Calculated properties

We ran r2SCAN on the (100) surface plane of CsTl$_2$NbTe$_4$ (I$\bar{4}$2m) (16.4 Å thick) and found that its electron affinity (EA) is 3.92 eV.